Crystal & Space group & System & Functional & Remark & Result & expt. \\
\hline
SnPt2S3Se3 & P3m1 & +1.5% uniaxial strain along [11-20] & rev-vdW-DF2 & - & mean atomic volume 21.1 Å³/atom & - \\
In2AlP3 & P3m1 & +1% biaxial strain in the (11-20) plane & GGA-PBE & doubtful & static εr 13.2 & - \\
BiSbSTe2 & Cm & -1.6% biaxial strain in the (100) plane & PBE+D3(BJ) & - & lattice parameter along the a axis 19.94 Å; b-axis length 4.126 Å; c 7.158 Å; mass density 7.027 g/cm3; avg. NN distance rNN 2.904 Å; shortest bond length from S to its first coordination sphere 2.686 Å & - \\
Ni3SnPbS2 & R-3m & +1% biaxial strain in the (0001) plane & GGA-PBE & - & mean atomic volume 17.8 Å³/atom & - \\
Al3PAsSb & P3m1 & - & GGA-PBEsol & - & average electron effective mass 0.33 m_e & - \\
Nb2C & P-3m1 & +1% biaxial strain in the (0001) plane & GGA-PBE & - & mean atomic volume 14.5 Å³/atom & - \\
ZrSnPt2S8 & C2/m & - & GGA-PBE & - & mh* (harmonic average over directions) 0.882 m_e & - \\
NbNi4 & I4/m & - & GGA-PBEsol & - & theoretical energy band gap 0.00 eV & - \\
HfZr2TiO8 & P-4m2 & - & GGA-PBEsol & doubtful & mh* (harmonic average over directions) 1.540 m_e & - \\
GeSb2Te4 & I-4m2 & - & GGA-PBEsol & - & formation energy -0.01 eV/atom & GeSb2Te4 (phase not stated): formation enthalpy = -92 kJ/mol \\
ReNbTe4 & P-6m2 & at 4 GPa & LDA & - & density of states N(E) averaged over approximately EF ± 0.2 eV 0.807 states/eV per atom & - \\
Bi2Se3 & - & sheet & GGA-PBE & - & avg. NN distance rNN 2.924 Å; height difference Δz between the highest and lowest atoms 7.040 Å; lattice parameter along the a axis 4.183 Å; average distance from the Se site to the atoms in its nearest-neighbour shell 2.992 Å & - \\